Simulation summary

Compound & Space group & Theory & Result \\
\hline
Cu2MnI4 & P-42m & r2SCAN+U+rVV10 shifted to the HSE06 gap & refractive index at long wavelengths 2.17; electronic permittivity 4.70; refractive index at 589 nm 2.27; birefringence at long wavelengths 0.002; birefringence at 589 nm 0.003; Abbe number 15 \\
Ba2CuZnO4 & P4/mmm & r2SCAN shifted to the HSE06 gap & refractive index at long wavelengths 2.14; electronic permittivity 4.57; refractive index at 589 nm 2.43; birefringence at long wavelengths 0.167; birefringence at 589 nm 0.484; onset of direct absorption at 1 per μm 2.62 eV \\